With PET-MAD-S 1.6 (machine-learned potential), we obtain for a Nb dopant on a Ta site in TaCuGa$_2$ intermetallic [P4/mmm] (1 in every 8 substituted) a substitution energy of -0.59 eV.